Computed values

| Compound | Space group | Method | Result |
|---|---|---|---|
| hexagonal Sr2CrRuO6 | No. 186 | DFT-r2SCAN | enthalpy of formation -2.40 eV per atom |
| orthorhombic V2SiO4 | No. 51 | r²SCAN+U | enthalpy of formation -2.59 eV per atom |
| monoclinic AgCuPtS2 | No. 11 | r²SCAN+rVV10 | crystal density 8.42 g/cm^3; E_compound − E_competing phases 111 meV atom⁻¹; cohesive energy (E_coh) 4.13 eV per atom |
| alpha-MnS | No. 225 | DFT-r2SCAN | calculated bandgap 1.70 eV |
| tetragonal TaBO4 | No. 141 | DFT-r2SCAN | fully quasi-harmonic mean linear thermal expansivity at T = 300 K computed with r2SCAN 3.1 ×10⁻⁶ K⁻¹; degree of cancellation of the positive thermal expansivity contribution by negative-γ phonon modes at T = 300 K (r2SCAN meta-GGA) 2 % |
| Li2BeGeO4 | C2221 | r²SCAN+rVV10 | cell volume per atom 9.5 A^3/atom |
| triclinic Re3Se4F | No. 2 | r²SCAN+rVV10 | B0 41 GPa |
| BaZrWN4 | P21 | DFT-r2SCAN | crystal density 6.68 g/cm^3; E_compound − E_competing phases 38 meV atom⁻¹; cohesive energy (E_coh) 6.13 eV per atom |
| hexagonal YIrB | No. 186 | DFT-r2SCAN | magnetization M 0.00 μ_B/atom |
| Ni2FeF7 | P-1 | r²SCAN+U | largest local moment 4.00 μB; saturation magnetic polarisation Js 0.31 T; magnetic energy difference ΔE = E_other − EFM (lowest-energy other order) -45 meV per magnetic atom |
| trigonal Ni2ZnAs2 | No. 156 | the learned potential PET-OMATPES, at its own relaxed structure and not DFT's | equilibrium volume predicted by a machine-learned interatomic potential 14.34 A^3/atom; ML-potential energy of formation for structures optimised with the same potential -0.120 eV per atom; ΔE_MLIP vs. competing phases (all phases MLIP-relaxed) 166 meV atom⁻¹ |
| monoclinic Mg3MnFe4Mo4O16 | No. 3 | r²SCAN+U | B0 176 GPa |